Computed values

With PET-OMat-S+D3(BJ) (machine-learned potential), we obtain for SnPt$_3$S$_8$ [P$\bar{3}$m1, No. 164] an elastic stiffness constant C$_{44}$ of 30.93 GPa and a VRH Poisson's ratio of 0.224. With EAM (force field), we obtain for W$_6$Mo [R$\bar{3}$, No. 148] an elastic stiffness constant C$_{44}$ of 154.4 GPa, a VRH Poisson's ratio of 0.282, a longitudinal sound speed in the polycrystalline material of 5.325 km/s, a transverse wave speed c$_T$ in a polycrystalline solid of 2.933 km/s and a θ$_D$ from the mean sound velocity of 387.3 K. With MACE-MPA-0 (machine-learned potential), we obtain for Cd$_2$HfSnO$_6$ [R3, No. 146] an elastic stiffness constant C$_{44}$ of 74.41 GPa and a highest Γ-point phonon frequency of the simulation cell of 703.6 1/cm. With MACE-MPA-0 (machine-learned potential), we obtain for Mn$_3$Co$_3$AsSb$_2$ [P$\bar{6}$2m, No. 189] an elastic stiffness constant C$_{44}$ of 46.52 GPa and a highest Γ-point phonon frequency of the simulation cell of 271.5 1/cm. Calculations on CdHfO$_3$ [R32, No. 155] with PBE yield an elastic stiffness constant C$_{44}$ of 37.90 GPa, a VRH Poisson's ratio of 0.365, a longitudinal sound speed in the polycrystalline material of 4.822 km/s, a transverse wave speed c$_T$ in a polycrystalline solid of 2.224 km/s and a θ$_D$ from the mean sound velocity of 313.1 K. Calculations on SnSi2Ge3 [P3m1] with PBEsol yield an elastic stiffness constant C$_{44}$ of 39.85 GPa. Calculations on ThGeSe [I4/mmm, No. 139] with PET-OMat-S (machine-learned potential) yield an elastic stiffness constant C$_{44}$ of 54.16 GPa and a VRH Poisson's ratio of 0.236. With LDA, we obtain for RbC$_8$ [P6/mmm, No. 191] an elastic stiffness constant C$_{44}$ of 5.29 GPa. With PET-MAD-S 1.6 (machine-learned potential), we obtain for ZrTa$_5$C$_6$ [P$\bar{3}$m1, No. 164] an elastic stiffness constant C$_{44}$ of 204.2 GPa and a VRH Poisson's ratio of 0.255. Calculations on Cd2Zn3S4Se [R3m] with PET-OMat-S+D3(BJ) (machine-learned potential) yield an elastic stiffness constant C$_{44}$ of 19.07 GPa. With PET-OMat-S (machine-learned potential), we obtain for TiNiSi$_2$ [P4/mmm, No. 123] an elastic stiffness constant C$_{44}$ of 60.49 GPa. With PBE, we obtain for ZnIn2Se4 [I-4] an elastic stiffness constant C$_{44}$ of 22.16 GPa, a VRH Poisson's ratio of 0.255, a longitudinal sound speed in the polycrystalline material of 3.169 km/s, a transverse wave speed c$_T$ in a polycrystalline solid of 1.818 km/s and a θ$_D$ from the mean sound velocity of 197.2 K.